Simulation summary

At the r2SCAN+U level, CaCo(AsO4)(OH) in P212121 shows a splitting between the top valence band and the next same-spin band of 0.14 eV.

At the r2SCAN+U level, KCe2Cl4F3 in Cmmm shows a splitting between the top valence band and the next same-spin band of 0.00 eV and an absolute energy difference between the majority- and minority-spin VBMs of 1.78 eV.

According to r2SCAN+U, NaAgFeCl4 in I212121 has a splitting between the top valence band and the next same-spin band of 0.00 eV.

According to r²SCAN, SrMnOSe in P21/m has a splitting between the top valence band and the next same-spin band of 0.00 eV.

According to r²SCAN, La3AlVS7 in P63 has a splitting between the top valence band and the next same-spin band of 0.19 eV.

According to r²SCAN, MnMoN2 in P63/mmc has a splitting between the top valence band and the next same-spin band of 0.33 eV.

At the r2SCAN+U level, BaCoCm2O5 in Immm shows a splitting between the top valence band and the next same-spin band of 0.08 eV.

At the r2SCAN+U+rVV10 level, CsHgVCl6 in C2 shows a splitting between the top valence band and the next same-spin band of 0.01 eV.

At the r²SCAN level, CuHF3 in P21/c shows a splitting between the top valence band and the next same-spin band of 0.00 eV.

According to r2SCAN+rVV10, Sr2CeNpAs4 in P2/m has a splitting between the top valence band and the next same-spin band of 0.15 eV.

At the r2SCAN+U level, NaV2O5 in Pmn21 shows a splitting between the top valence band and the next same-spin band of 0.00 eV.

According to r²SCAN, KNa2CrH6 in P21/c has a splitting between the top valence band and the next same-spin band of 0.00 eV and an absolute energy difference between the majority- and minority-spin VBMs of 0.50 eV.

At the r2SCAN+U level, ScTiO3 in R-3 shows a splitting between the top valence band and the next same-spin band of 0.01 eV.

At the r2SCAN+rVV10 level, C16H16CoN2O4 in P-1 shows a splitting between the top valence band and the next same-spin band of 0.00 eV.

At the r2SCAN+U level, CsRbUCl6 in P-31c shows a splitting between the top valence band and the next same-spin band of 0.00 eV and an absolute energy difference between the majority- and minority-spin VBMs of 1.41 eV.

At the r2SCAN+U level, Cs4CaMn3F12 in Im-3m shows a splitting between the top valence band and the next same-spin band of 0.00 eV.